Computed values

When Zn4SiGe3O12 [Cm] ((010) plane strained biaxially by +2%) is calculated with PET-OMAD-S (machine-learned potential), the E_strain is 2.593 meV atom⁻¹ and the average of the two in-plane principal stresses (tension taken as positive) is 1.388 GPa.